{"compound": "TaI5(a) + Si(a) → TaI4(a) + SiI(a) on TaSi2(10-12) (Si-terminated)", "method": "optB88-vdW//rev-vdW-DF2", "remark": "this method puts whole depositions too far uphill", "reaction energy for separately adsorbed reactants and products [eV]": -0.92}